First-principles data

Zn3Se2Te (P3m1) by DFT-PBEsol -> mean atomic volume 24.1 A^3/atom
SnGe3STe3 (Pm) by DFT-PBEsol -> unit-cell parameter a 4.304 Å, lattice parameter b 8.253 Å, unit-cell edge length c 5.907 Å, density 5.950 g/cc, average nearest-neighbor distance 2.707 Å, lattice angle β of the conventional cell 91.47 deg
Zr2TiPtSi4 (Pm) by PET-OMat-S (machine-learned potential) -> formation enthalpy -0.68 eV per atom
RhPdZnGe (P4mm) by BEEF-vdW -> formation enthalpy -0.41 eV per atom